When LaIrSe3 in Pnma, No. 62 is calculated with HSE06 hybrid DFT, the calculated smallest direct gap is 1.02 eV.